r2SCAN, static, by perturbation theory run on LiZnVO4 (space group Ima2) finished: powder average of the second-order non-linear coefficient d at zero frequency = 6.90 pm/V, maximum co-polarised NLO coefficient d in the static limit = 11.32 pm/V
r2SCAN, static, by perturbation theory run on K3SbO3 (space group P213) finished: powder average of the second-order non-linear coefficient d at zero frequency = 0.04 pm/V, maximum co-polarised NLO coefficient d in the static limit = 0.05 pm/V
r2SCAN, static, by perturbation theory run on LiSiAsS (space group P3m1) finished: powder average of the second-order non-linear coefficient d at zero frequency = 13.06 pm/V, maximum co-polarised NLO coefficient d in the static limit = 17.03 pm/V
r2SCAN, static, by perturbation theory run on BaSb2S4 (space group P21) finished: powder average of the second-order non-linear coefficient d at zero frequency = 38.31 pm/V, maximum co-polarised NLO coefficient d in the static limit = 84.65 pm/V
r2SCAN, static, by perturbation theory run on CaB2S4 (space group I-4) finished: powder average of the second-order non-linear coefficient d at zero frequency = 6.53 pm/V, maximum co-polarised NLO coefficient d in the static limit = 8.92 pm/V
r2SCAN, static, by perturbation theory run on GeHPO3·H2O (space group P1) finished: powder average of the second-order non-linear coefficient d at zero frequency = 1.34 pm/V, maximum co-polarised NLO coefficient d in the static limit = 2.41 pm/V
r2SCAN, static, by perturbation theory run on PTeO4F (space group Ima2) finished: powder average of the second-order non-linear coefficient d at zero frequency = 1.29 pm/V, maximum co-polarised NLO coefficient d in the static limit = 1.81 pm/V
r2SCAN, static, by perturbation theory run on CsGaH4 (space group R3m) finished: powder average of the second-order non-linear coefficient d at zero frequency = 0.69 pm/V, maximum co-polarised NLO coefficient d in the static limit = 1.04 pm/V
r2SCAN, static, by perturbation theory run on LiTlHPO3 (space group P3) finished: powder average of the second-order non-linear coefficient d at zero frequency = 3.82 pm/V, maximum co-polarised NLO coefficient d in the static limit = 5.71 pm/V
r2SCAN, static, by perturbation theory run on Pb2ZrTiO6 (space group R3) finished: powder average of the second-order non-linear coefficient d at zero frequency = 7.88 pm/V, maximum co-polarised NLO coefficient d in the static limit = 14.01 pm/V
r2SCAN, static, by perturbation theory run on lead titanate (space group R3m) finished: powder average of the second-order non-linear coefficient d at zero frequency = 16.10 pm/V, maximum co-polarised NLO coefficient d in the static limit = 27.58 pm/V
r2SCAN, static, by perturbation theory run on phosphorus oxynitride (space group P32) finished: powder average of the second-order non-linear coefficient d at zero frequency = 1.57 pm/V, maximum co-polarised NLO coefficient d in the static limit = 2.09 pm/V
r2SCAN, static, by perturbation theory run on LiPbBiF8 (space group I-4) finished: powder average of the second-order non-linear coefficient d at zero frequency = 5.51 pm/V, maximum co-polarised NLO coefficient d in the static limit = 7.53 pm/V
r2SCAN, static, by perturbation theory run on lithium borohydride (space group F-43m) finished: powder average of the second-order non-linear coefficient d at zero frequency = 0.17 pm/V, maximum co-polarised NLO coefficient d in the static limit = 0.23 pm/V
r2SCAN, static, by perturbation theory run on Mg3TeF4 (space group P-4m2) finished: powder average of the second-order non-linear coefficient d at zero frequency = 0.06 pm/V, maximum co-polarised NLO coefficient d in the static limit = 0.08 pm/V
r2SCAN, static, by perturbation theory run on ZnTe (space group F-43m) finished: powder average of the second-order non-linear coefficient d at zero frequency = 45.02 pm/V, maximum co-polarised NLO coefficient d in the static limit = 61.50 pm/V